Computed values

Formula, Symmetry, Functional, Result
TaVO4 (tantalum vanadium oxide), I41md, Boltzmann equation in r2SCAN+U, "proportion of κ_lat due to intermode phonon tunnelling at 300 K (Boltzmann transport, r²SCAN+U) 4.52 %; average phonon linewidth-to-frequency ratio at 300 K from the Boltzmann transport equation with r2SCAN+U 1.73 %"
Be3Si4CN6, R3, DFT (r2SCAN), formation energy per atom -1.22 eV atom⁻¹
Ge2Te3, P-3m1, optB86b-vdW, theoretical density 6.40 g/cm^3; energy above the convex hull of competing phases 45 meV per atom; DOS(EF) 0.45 per eV per atom
TlMnIBr2, Pnma, HSEsol, net magnetic moment μ 0.00 μB/atom